Computed values

formula & symmetry & functional & formation energy [eV per atom] \\
\hline
EuIn2Mg6 & P4/mmm & HSE06 & -0.2 \\